Crystal & Space group & Case & Functional & Remark & ⁸⁹Y hyperfine A-tensor eigenvalue of smallest magnitude [MHz] & ⁸⁹Y HFC principal value (middle in magnitude) [MHz] & ⁸⁹Y principal hyperfine coupling constant (largest in magnitude) [MHz] \\
\hline
cubic Y$_{2}$O$_{3}$ & Ia$\bar{3}$ & yttrium-site zinc (Zn$_{\mathrm{Y}}$), charge -2, spin 1/2, on the Y site with 6 O at a mean 2.28 Å, about C1 symmetry, nucleus: Y with 6 O at 2.25 to 2.35 Å, 3.17 Å from the atom with the most spin & HSE06 & this charge is never the stable one; the isotropic part lacks core polarization & -18.5 & -19.0 & -25.6 \\
monoclinic HfO2 & P21/c & C on O's site next to Y on Hf's site, charge +2, spin 1/2, on the O site with 3 Hf at a mean 2.08 Å, about C1 symmetry, nucleus: Y with 6 O at 2.14 to 2.29 Å and 1 C at 2.66 Å, part of the defect, 2.66 Å from the atom with the most spin & HSE06 & the isotropic part lacks core polarization & 1.40 & 1.86 & 2.25 \\